Formula, Symmetry, Case, Theory, Remark, Result
Ba3SiO5, I4/mcm, "Pt substituting for Si, 1 in 4", WC, -, total spin moment per cell 2 μB; maximum atom-resolved spin moment 0.753 μB
Sc5Sb4S, No. 139, "(110) face, 11.4 Å film", HSE03, -, density of states N(E) averaged over approximately E_F ± 0.2 eV 0.221 states/eV per atom
alpha-tin(II) oxide, No. 129, "Tl_{Sn} defect, 1 in 16", rVV10, -, ΔE_sub 0.87 eV
Ag5Pt7, No. 25, "Zn_{Pt} defect (site 1 of 5), 1 in 21", MACE-MPA-0 (machine-learned potential), -, ΔE_sub -0.75 eV
In3Sr2, No. 12, "Ag_{In} defect (9-fold site), 1 in 18", PBEsol, -, ΔE_sub 0.30 eV
Cu3Pt, No. 12, "neutral V_{Cu} defect (site 3 of 3), 32-atom cell, Cu-rich", SOGGA, doubtful: it includes the strain energy of another functional's geometry, energy of formation 1.75 eV
Ga5YLa4, No. 123, "(101) face, 7.2 Å film", PBEsol, -, work function φ 3.39 eV
AuNb4SiC2, No. 187, "neutral V_{C} defect, 32-atom cell, from the pure elements", PET-MAD-S 1.6 (machine-learned potential), -, energy of formation 2.28 eV
titanium trialuminide (TiAl3), No. 139, "In_{Al} defect (site 3 of 5), 4.17% In", HISS, -, density of states N(E) averaged over approximately E_F ± 0.4 eV 0.274 states/eV per atom
GaSe2, No. 2, "two-dimensional structure, 2 layers", HISS, -, theoretical band gap 1.85 eV
hcp elemental iron, No. 194, "Sn_{Fe} defect, 1 in 36", MACE-MPA-0 (machine-learned potential), -, ΔE_sub 1.39 eV
Co8MoNb3, No. 156, "neutral N_{i} defect, 36-atom cell", r2SCAN+rVV10, -, density of states N(E) averaged over approximately E_F ± 0.4 eV 1.060 states/eV per atom; degree of spin polarisation around E_F -23.33 %; total spin moment per cell 42.29 μB; maximum atom-resolved spin moment 1.863 μB
Sn2ZnSr, No. 11, "(010) face, 13.5 Å film", PBEsol, -, work function φ 3.79 eV
Ga3AlBa2Se8, No. 6, -, r2SCAN, -, hole effective mass (harmonic mean over directions) 0.831 m₀; Voigt–Reuss–Hill shear modulus 17.00 GPa; Hill-averaged Young's modulus 42.83 GPa; enthalpy of mixing ΔH_mix from the Cccm end members BaGa2Se4 and BaAl2Se4 0.933 meV atom⁻¹; Voigt-Reuss-Hill Poisson ratio ν_VRH 0.260; longitudinal sound speed in the polycrystalline material 3.368 km/s
In4PdSr, No. 11, "(100) face, 13.2 Å film", PBEsol, -, theoretical band gap 0.00 eV
W2Mo2S5Te3, P3m1, "Bi substituting for Te (site 3 of 3), 1 in 9", LDA, doubtful: it includes the strain energy of another functional's geometry, ΔE_sub 1.20 eV
chalcopyrite silver aluminum ditelluride, -, "Re_{Ag} defect, 1 in 8", MACE-MPA-0 (machine-learned potential), -, ΔE_sub 4.11 eV
InCuPd2, No. 123, "Li_{Cu} defect, 1 in 8", PBEsol+DMFT, -, long-time d-shell moment in the paramagnet (maximum over sites) 0.003 μB; maximum short-time (τ = 0) d-shell moment 0.651 μB
GaZn2, No. 139, "neutral N_{i} defect, 27-atom cell", r2SCAN, -, density of states N(E) averaged over approximately E_F ± 0.4 eV 0.249 states/eV per atom
Bi2SSe2, No. 62, "(001) face, 17.3 Å film", r2SCAN, -, VBM depth below vacuum 5.51 eV
ZnCoMn2, -, "(110) surface slab, about 8 Å thick, with Hg for the outermost Zn", r2SCAN, -, density of states N(E) averaged over approximately E_F ± 0.2 eV 0.627 states/eV per atom; degree of spin polarisation around E_F -34.49 %; maximum atom-resolved spin moment 3.848 μB
MnFe2Si, Fm-3m, "Be substituting for Fe, 25% Be", PBEsol+DMFT, -, long-time d-shell moment in the paramagnet (maximum over sites) 2.519 μB; maximum short-time (τ = 0) d-shell moment 2.906 μB
Ti5Se8, No. 12, -, HSE12s, -, density of states N(E) averaged over approximately E_F ± 0.4 eV 0.429 states/eV per atom
Al6Cu2RuW, No. 38, "(010) face, 4.3 Å film", r2SCAN+SOC, doubtful: it includes the strain energy of another functional's geometry, surface formation energy 1.46 J/m^2
Sn5Mo, No. 140, "neutral V_{Mo} defect, 24-atom cell, Mo-rich", SevenNet-l3i5 (machine-learned potential), -, energy of formation 0.37 eV
RuMnTiHf, No. 216, -, PBEsol, -, mean atomic volume 14.6 Å3/atom
high-temperature hexagonal barium aluminum oxide, -, "H_{O} defect (5-fold site), 1 in 24", r2SCAN, -, ΔE_sub 6.70 eV
Sr2AsCl, No. 166, -, PET-OMat-S (machine-learned potential), -, lowest optical phonon frequency at Γ (imaginary shown as negative) 68.25 cm^-1
GaBN2, No. 156, "(11-20) face, 7.2 Å film", HSE06, -, electron affinity 2.55 eV
InRh2Ba, No. 194, -, PET-OMat-S (machine-learned potential), -, bulk elastic modulus 58 GPa
TiTaPt2Al4, Pmm2, -, PBEsol, -, density of states N(E) averaged over approximately E_F ± 0.4 eV 0.677 states/eV per atom
TlHF2, -, "(100) surface slab, about 9 Å thick (on the ordered crystal's own axes), with Cl for the outermost F", r2SCAN, -, electron affinity 4.38 eV